AgKSe (P4/nmm); DFT-HSE06; lattice parameter a 4.544 Å; unit cell dimension c 7.694 Å; ρ_calc 4.724 g/cc; ⟨dNN⟩ 2.990 Å; minimum nearest-neighbour distance 2.809 Å [experimental value: a = 4.52, c = 7.59 Å (PbFCl type, X-ray diffraction), density = 4.84 g/cm³ (PbFCl type, X-ray density, X-ray diffraction)]
Ga2Mg3Ba (P-1), neutral V_Ba center, 36-atom cell, chemical potentials of the pure elements; DFT-r2SCAN; E_form 3.33 eV
YMnSiN (P4/nmm), (100) surface, 7.2 Å film; DFT-HSE06; near-Fermi-level density of states (DOS, window half-width ≈ 0.2 eV) 0.209 states/eV per atom; spin polarization near EF -44.68 %; largest on-site spin moment 3.656 μ_B
AgMg2F5 (Cmcm), Br_F center (site 3 of 3), 1/30 substitution; r2SCAN+rVV10; theoretical largest energy gap near the Fermi level 2.561 eV; theoretical HOMO-LUMO energy gap ΔEHL 2.561 eV